1. Mo6IrCu (Pm-3, cubic), neutral iridium-site vacancy (V_Ir), calculated in a cell of 32 atoms: DFT (PBEsol) density of states N(E) averaged over approximately E_F ± 0.4 eV 0.916 states/eV per atom
2. Y2ScAs2 (P4/mbm, tetragonal), neutral arsenic self-interstitial (As_i), calculated in a cell of 30 atoms: DFT (PBEsol) density of states N(E) averaged over approximately E_F ± 0.4 eV 0.624 states/eV per atom
3. V7Mo (R-3m, rhombohedral): HSE12 (remark: doubtful: it relaxed to a cell whose proportions differ from the given one's by over 8%) density of states N(E) averaged over approximately E_F ± 0.4 eV 0.825 states/eV per atom
4. GeSi8C3 (Pmm2, orthorhombic), neutral silicon-on-carbon antisite (Si_C) (next to 1 C), calculated in a cell of 24 atoms: DFT (PBEsol) density of states N(E) averaged over approximately E_F ± 0.4 eV 0.128 states/eV per atom
5. Fe4Co (P-3m1, trigonal): optB86b-vdW density of states N(E) averaged over approximately E_F ± 0.4 eV 1.481 states/eV per atom
6. YCu3Al2 (P6/mmm, hexagonal), neutral aluminum-site vacancy (V_Al), calculated in a cell of 54 atoms: mBEEF density of states N(E) averaged over approximately E_F ± 0.4 eV 0.442 states/eV per atom
7. CaAuGa6 (P4/mmm, tetragonal), substitutional copper impurity at the gold site (Cu_Au), 1 in every 4 substituted: HISS density of states N(E) averaged over approximately E_F ± 0.4 eV 0.228 states/eV per atom
8. V2Pd3 (I4/mmm, tetragonal): WC density of states N(E) averaged over approximately E_F ± 0.4 eV 0.999 states/eV per atom
9. CaPdZn11 (P-1, triclinic), substitutional silver impurity at the zinc site (Ag_Zn) (next to 1 Ca, 1 Pd and 12 Zn), 1 in every 22 substituted: DFT (LDA) density of states N(E) averaged over approximately E_F ± 0.4 eV 0.337 states/eV per atom
10. LaRh2PtB (P4/mmm, tetragonal): DFT (PBEsol) density of states N(E) averaged over approximately E_F ± 0.4 eV 0.236 states/eV per atom
11. Ti4SiC2S (P-6m2, hexagonal), substitutional phosphorus impurity at the carbon site (P_C), 1 in every 8 substituted: DFT (PBEsol) density of states N(E) averaged over approximately E_F ± 0.4 eV 0.378 states/eV per atom
12. MoMnInC (P-3m1, trigonal), substitutional iron impurity at the manganese site (Fe_Mn), 1 in every 8 substituted: r2SCAN+rVV10 density of states N(E) averaged over approximately E_F ± 0.4 eV 0.482 states/eV per atom, spin polarization near the Fermi level -17.57 %, net spin magnetic moment per cell 19.03 μB, highest spin moment of any atom 2.711 μB
13. Hf4AuSnN2 (P-6m2), neutral Hf-on-Au antisite, 32-atom cell: DFT (PBEsol) density of states N(E) averaged over approximately E_F ± 0.4 eV 0.442 states/eV per atom
14. LiSr3IrO6 (R-3c, rhombohedral), substitutional ruthenium impurity at the iridium site (Ru_Ir), 1 in every 4 substituted: DFT (r2SCAN) density of states N(E) averaged over approximately E_F ± 0.4 eV 0.244 states/eV per atom, spin polarization near the Fermi level -94.66 %, net spin magnetic moment per cell 9 μB, highest spin moment of any atom 1.736 μB
15. YCu2Bi2Te2O4 (I4/mmm, tetragonal): r2SCAN+D3(BJ) density of states N(E) averaged over approximately E_F ± 0.4 eV 0.161 states/eV per atom
16. La2Cu4Ge3As (P4mm, tetragonal), substitutional silicon impurity at the germanium site (Si_Ge) (site 1 of 3), 1 in every 9 substituted: r2SCAN+SOC density of states N(E) averaged over approximately E_F ± 0.4 eV 0.212 states/eV per atom
17. NiCo2Te4 (I4_1/amd, tetragonal), neutral cobalt-on-nickel antisite (Co_Ni), calculated in a cell of 28 atoms: DFT (PBEsol) (remark: doubtful: it relaxed to a cell whose proportions differ from the given one's by over 8%) density of states N(E) averaged over approximately E_F ± 0.4 eV 0.480 states/eV per atom
18. FeCo2Ga (Fm-3m, cubic), substitutional silicon impurity at the gallium site (Si_Ga), 1 in every 8 substituted: DFT (PBEsol) density of states N(E) averaged over approximately E_F ± 0.4 eV 0.540 states/eV per atom, spin polarization near the Fermi level -22.03 %, net spin magnetic moment per cell 40.65 μB, highest spin moment of any atom 2.791 μB
19. Mg14InBi (P-6m2), neutral He interstitial, 48-atom cell: hybrid DFT (HSE06) density of states N(E) averaged over approximately E_F ± 0.4 eV 0.349 states/eV per atom
20. Ti6MoCo5 (Cmmm, orthorhombic): hybrid DFT (HSE06) density of states N(E) averaged over approximately E_F ± 0.4 eV 0.692 states/eV per atom
21. Hf7C2N5 (I4/mmm), Ti substituting for Hf (site 3 of 4), 14.3% Ti: HSEsol density of states N(E) averaged over approximately E_F ± 0.4 eV 0.221 states/eV per atom
22. delta-dinickel silicide: SCAN density of states N(E) averaged over approximately E_F ± 0.4 eV 0.396 states/eV per atom
23. InB4Sb5 (Cm, monoclinic), neutral indium-on-antimony antisite (In_Sb) (next to 3 B), calculated in a cell of 30 atoms: DFT (r2SCAN) density of states N(E) averaged over approximately E_F ± 0.4 eV 0.151 states/eV per atom
24. ordered AlAs0.5Sb0.5 (Cm, monoclinic), substitutional tin impurity at the antimony site (Sn_Sb) (site 1 of 3), 1 in every 8 substituted: TM density of states N(E) averaged over approximately E_F ± 0.4 eV 0.330 states/eV per atom
25. IrSn (P-3m1, trigonal), substitutional lutetium impurity at the tin site (Lu_Sn), 1 in every 18 substituted: BLYP density of states N(E) averaged over approximately E_F ± 0.4 eV 0.421 states/eV per atom
26. tetragonal YC2 (I4/mmm): r2SCAN+SOC density of states N(E) averaged over approximately E_F ± 0.4 eV 0.250 states/eV per atom
27. Ti3Pd3Ge2Si (P-62m, hexagonal): DFT (LDA) (remark: doubtful: the average over energy may be far from the value at the Fermi level itself, and can even change the other way) density of states N(E) averaged over approximately E_F ± 0.4 eV 0.676 states/eV per atom
28. TiNbCN (P-6m2, hexagonal), neutral niobium-site vacancy (V_Nb) (next to 4 C and 1 N), calculated in a cell of 36 atoms: r2SCAN+SOC density of states N(E) averaged over approximately E_F ± 0.4 eV 0.376 states/eV per atom
29. Ca3YAu4 (Im-3m), Na substituting for Ca, 1 in 12: WC density of states N(E) averaged over approximately E_F ± 0.4 eV 0.627 states/eV per atom
30. MgRh2Al (P4/mmm, tetragonal): hybrid DFT (HSE06) density of states N(E) averaged over approximately E_F ± 0.4 eV 0.237 states/eV per atom
31. A15 V3Pt (Pm-3n): TASK density of states N(E) averaged over approximately E_F ± 0.4 eV 1.062 states/eV per atom
32. HfTa4C4 (I4/m, tetragonal): DFT (r2SCAN) density of states N(E) averaged over approximately E_F ± 0.4 eV 0.372 states/eV per atom